Computed values

Formula; Symmetry; System; Functional; Remark; Result
Be3La2P4; P-6m2, #187; (0001) biaxial strain, ε = -0.75%; AM05; without LO-TO splitting; highest optical phonon frequency at Γ 734 1/cm
Sr6PbSnO2; P4/mmm; +2% uniaxial strain along [100]; MACE-MPA-0+D3(BJ) (machine-learned potential); -; "strain energy 2.586 meV atom⁻¹; σ (uniaxial, tension positive) 1.523 GPa"
InGa3PAs3; Pmm2, #25; -; DFT-PBE; -; "lattice parameter along the a axis 4.104 Å; lattice constant b 8.197 Å; c-axis lattice parameter 5.805 Å; theoretical density 4.930 g/cm³; average nearest-neighbor distance 2.464 Å; smallest first-neighbour distance of indium 2.564 Å"
WCr3N4; P-6m2, #187; -; DFT-PBEsol; doubtful; atomic volume 8.5 Å3/atom
platinum disulfide (PtS2); P-3m1, #164; (0001) biaxial strain, ε = -0.8%; PET-MAD-S 1.6+D3(BJ) (machine-learned potential); doubtful: it relaxed to a cell whose proportions differ from the given one's by over 8%; softest optical mode frequency at q = 0 (negative if unstable) 304.9 1/cm
TiSi3O8; C2, #5; -; PBEsol+U; -; calculated energy band gap 4.71 eV
Mn2Co4HgGe; R-3m, #166; -; DFT-PBE; -; "average DOS within approximately ±0.2 eV of the Fermi level 0.769 states/eV per atom; DOS spin polarization near EF 35.85 %; largest local spin magnetic moment μ_spin 2.948 μB"
silver selenide (Ag2Se); Fm-3m, #225; +2.4% biaxial strain in (001), no Poisson relaxation; PBE+D3(BJ); -; "strain energy 9.764 meV atom⁻¹; mean in-plane stress σ∥ (positive = tensile) 2.905 GPa"
InGa3Al2P6; Pm, #6; ε = +1.5% along [010], all other strain components zero; GFN1-xTB (tight binding); -; "strain energy 1.944 meV atom⁻¹; σ (uniaxial, tension positive) 1.816 GPa"
antimony trisulfide (Sb2S3); -; isolated sheet, uniaxially strained by +1.6% along a shortest lattice vector; HSE06@PBE; -; calculated direct band gap 1.455 eV
InAlSb2; Cm, #8; +1% biaxial strain in (100), no Poisson relaxation; DFT-r2SCAN; -; average DOS within approximately ±0.2 eV of the Fermi level 0.418 states/eV per atom
Cd5S2Se2Te; I-4m2, #119; uniaxial [001] strain of -4.5%; DFT-PBEsol; without LO-TO splitting; highest optical phonon frequency at Γ 271 1/cm